Simulation summary

LaPd6Ga4 [P-6m2] by r2SCAN -> bulk modulus 139 GPa
BaSr3Pt8 [R3m] by r2SCAN -> bulk modulus 126 GPa
Pd2MnSn [Fm-3m] by r2SCAN -> bulk modulus 141 GPa
monoclinic Cu2SiS3 [Cc] by r2SCAN -> bulk modulus 89 GPa